Calculated properties

| crystal | symmetry | case | theory | result |
|---|---|---|---|---|
| MoHfCN | I-4m2 | - | r2SCAN | ρ 11.13 g/cm³; mean nearest-neighbor separation 2.159 Å; unit-cell parameter a 4.464 Å; unit cell dimension c 9.000 Å; average distance from the Mo site to its 6 nearest neighbors 2.245 Å |
| TiGeN₂O | #8 | under +1.5% shear between [001] and [010] | PBEsol | direction-averaged hole mass m_h (harmonic mean) 1.582 m_e; elastic strain energy 0.255 meV/atom; shear stress component 0.388 GPa |
| Zr₂SrBaO₆ | #225 | 4 GPa | vdW-DF | direction-averaged hole mass m_h (harmonic mean) 1.232 m_e |
| AlB₇N₈ | #8 | 1 GPa | r2SCAN+rVV10 | calculated band gap 2.25 eV |
| ZrSrO₂Br₂ | #99 | - | PBE+D3(BJ) | ρ 5.078 g/cm³; mean nearest-neighbor separation 2.493 Å; unit-cell parameter a 3.768 Å; unit cell dimension c 8.536 Å; average distance from the Sr site to its 4 nearest neighbors 2.488 Å |
| CuAu-ordered GaInSb₂ | - | - | SevenNet-0 (machine-learned potential) | bulk modulus K 37 GPa |
| Co₂NiMn | #99 | - | MEAM (force field) | isotropic shear modulus μ (Hill approximation) 74.52 GPa; Young's modulus (Voigt–Reuss–Hill average) 197.3 GPa |
| BaMnSTe | Pmm2 | - | PBE | atomic volume 30.4 Å³ per atom |